Calculated properties

crystal  system  theory  remark  length of the F–Ta bond [Å]  adsorbate–surface F–Si bond length [Å]  z − z(top heavy atom of the adsorbate-free surface) [Å]
clean NiSi(010) (Pnma setting, b the shortest axis)  F atom (bonded to Ta, and to Si of the surface) of intact adsorbed TaF5, θ = 0.89 nm⁻²  r2SCAN+rVV10  the thin slab distorts; the surface is metastable, as it has a lower form; partly dissociated, with a bond stretched by over 18%; at best metastable, as a reacted form is lower  2.25  1.71  1.5